Calculated properties

crystal & functional & remark & Gibbs free energy change on adsorption (harmonic) at 200 °C and 10 Pa [eV] & Gibbs free energy change on adsorption (harmonic) at 300 °C and 10 Pa [eV] & Gibbs free energy change on adsorption (harmonic) at 400 °C and 10 Pa [eV] \\
\hline
CHCCCH adsorbed on Mo(321) & optB88-vdW//rev-vdW-DF2 & the same calculation in rev-vdW-DF2 missed its lab check on binding energies & -4.05 & -3.77 & -3.48 \\